{"formula": "Hg-1223 (HgCu3Ca2Ba2O8)", "xc": "hybrid DFT (HSE06)", "theoretical VBM–CBM gap [eV]": 1.37}